Computed values

Within r2SCAN, tetragonal Ni4Cu3Co (P4/mmm) is found to have a density of states within about 0.2 eV of the Fermi level of 0.864 states/eV per atom, a spin polarisation near the Fermi level of -54.96 % and a largest spin moment on one atom of 2.003 μB. Within PBEsol, rhombohedral CdHgSTe (R3m) (biaxially strained by -2% in the (0001) plane) is found to have a lowest optical phonon at the zone centre (negative if imaginary) of 23.05 cm⁻¹. Li3NbS2Se2 (Cmm2) was studied in PBEsol, where its electron effective mass equals 1.70 electron masses. orthorhombic InAl3Cu2Ag (Amm2) was studied in r2SCAN, where its volume equals 15.9 Å³ per atom. Within PET-OMAD-S (machine-learned potential), AgSnTlS3 (Cmcm) (+1.6% biaxial strain in the (001) plane) is found to have a volume of 23.3 Å³ per atom. tetragonal ordered Ba0.5Ca0.5O (P4/nmm) was studied in r2SCAN, where its density equals 4.651 g/cm³, its mean distance to the nearest neighbour equals 2.310 Å, its lattice constant a equals 4.259 Å, its lattice constant c equals 8.243 Å and its mean distance from the Ca site to its 5 nearest neighbours equals 2.263 Å. monoclinic LiSeAsS (Cm) (biaxially strained by -1% in the (100) plane) was studied in r2SCAN, where its onset of strong absorption (10 per μm) equals 0.771 eV, its reflectance at 589 nm equals 38.19 %, its refractive index at 589 nm equals 2.868, its extinction coefficient at 589 nm equals 1.897, its refractive index at 193 nm equals 2.075 and its extinction coefficient at 193 nm equals 1.408. Within r2SCAN, tetragonal Al4Ag2PtIr (P4mm) is found to have a density of states within about 0.2 eV of the Fermi level of 0.266 states/eV per atom.